Task: estimate the rev-vdW-DF2 result for ordered SnSe0.5S1.5 (No. 166).
Answer: mixing energy relative to SnS2 and SnSe2 in the Fd-3m structure 2.488 meV per atom

Q: What does SCAN give for ordered SnSe1.75S0.25 (No. 160) (remark: doubtful: it includes the strain energy of another functional's geometry)?
A: The mixing energy relative to SnS2 and SnSe2 in the Fd-3m structure is 2.816 meV per atom.